Simulation summary

Rb<sub>2</sub>CaNiH<sub>6</sub> (Fm-3m, no. 225)
functional: r2SCAN
maximum local moment m<sub>max</sub>: 1.28 μB
saturation magnetization: 0.00 T
lowest energy among non-FM spin configurations, referenced to FM: -35 meV per magnetic atom

LuFeCuGe2 (I-4m2)
functional: r2SCAN
maximum local moment m<sub>max</sub>: 2.39 μB
saturation magnetization: 0.00 T
unsigned degree of spin polarisation at E<sub>F</sub>: 0.0 %
lowest energy among non-FM spin configurations, referenced to FM: -45.7 meV per magnetic atom

FeCoAl2 (P4/mmm)
functional: r2SCAN
maximum local moment m<sub>max</sub>: 2.09 μB
saturation magnetization: 0.00 T
unsigned degree of spin polarisation at E<sub>F</sub>: 0.0 %
lowest energy among non-FM spin configurations, referenced to FM: -15 meV per magnetic atom

Li<sub>2</sub>LaIn (P6<sub>3</sub>/mmc, no. 194)
functional: r2SCAN
maximum local moment m<sub>max</sub>: 0.13 μB
saturation magnetization: 0.07 T
unsigned degree of spin polarisation at E<sub>F</sub>: 31 %